First-principles data

* hydroxylated monoclinic HfO2(001), with 7.6 bridging OH per nm², reaction O-H* + SiH2(NEt2)2 → O-SiH2(NEt2)* + HNEt2 (first ligand exchange), 1.06 nm² cell: HSE06-D3(BJ)//r2SCAN+rVV10 (remark: r2SCAN+rVV10 missed its lab check on barriers) effective barrier with desorption included (largest climb from any state to a later one along the reaction path) 0.75 eV
* hydroxylated α-Al$_{2}$O$_{3}$ substrate, (0001) face, bridging OH site density 15.3 nm⁻², reaction O-H* + VOCl3 → O-VOCl2* + HCl (first ligand exchange), 1.37 nm² cell: ωB97M-V//r2SCAN+rVV10 (remark: r2SCAN+rVV10 missed its lab check on barriers; a higher saddle may lie on the way; the path ends above the lowest product, and the step's own rise may be far lower; the saddle covers only a later part of the step) overall reaction barrier, maximum energy rise from any state to a subsequent state, including product desorption 0.49 eV
* H-covered Si(100)-(2×1) at 1 ML (one H per dimer atom), reaction Si-H* + Co(iPr-amd)2 → Si-Co(iPr-amd)* + HiPr-amd (ligand exchange on a hydrogen-ended surface; iPr-amd = N,N'-diisopropylacetamidinato), 1.18 nm² cell: rev-vdW-DF2//r2SCAN+rVV10 (remark: not checked against measurements) overall reaction barrier, maximum energy rise from any state to a subsequent state, including product desorption 1.38 eV
* F penetration into TiSi(210) (Si/Ti termination), axes b < c < a, the most weakly bound atom of an adsorbed layer of 10.3 F atoms/nm² (10 per cell), with the others left on the surface, from its most stable site on the surface to that up to 2.15 Å deep: RPBE on rescaled rev-vdW-DF2 geometries (remark: not checked against measurements; metastable, as a structure with a displaced host atom lies lower) overall barrier height excluding zero-point energy 2.49 eV
* hydroxylated β-Ga$_{2}$O$_{3}$(010) with a terminal-OH coverage of 5.8 per nm² and a bridging-OH coverage of 5.8 per nm², reaction O-H* + In(acac)3 → O-In(acac)2* + Hacac (first ligand exchange), 1.37 nm² cell: ωB97M-V//r2SCAN+rVV10 (remark: r2SCAN+rVV10 missed its lab check on barriers; the saddle may be that of another motion) overall reaction barrier, maximum energy rise from any state to a subsequent state, including product desorption 1.55 eV
* near-surface H diffusion into the Si-terminated PtSi(011) slab, axes b < a < c, the most weakly bound atom of an adsorbed layer of 10.1 H atoms/nm² (8 per cell), with the others left on the surface, from its most stable site on the surface to that up to 2.37 Å deep: BEEF-vdW on rescaled rev-vdW-DF2 geometries (remark: not checked against measurements; metastable, as a structure with two adatoms bonded lies lower) overall barrier height excluding zero-point energy 1.37 eV
* Ni(111) with 1.2 Cl per nm² on its terrace, etch step *Ni + *Cl → NiCl(g) (the Ni is an adatom, and takes Cl from the terrace), 0.83 nm² cell: rev-vdW-DF2//r2SCAN+rVV10 (remark: not checked against measurements; a higher saddle may lie on the way; its electronic state is in doubt; the open-shell product is less sure) overall activation energy with desorption included, taken as the largest climb from any state to a later one 3.35 eV
* inward diffusive transport of boron at the stepped (211)-oriented Ir surface, 1.4 B atoms/nm², from its most stable site on the surface to that up to 2.15 Å deep: BEEF-vdW on rescaled rev-vdW-DF2 geometries (remark: not checked against measurements; the saddle leads to a state with a displaced host atom) overall barrier height excluding zero-point energy 1.65 eV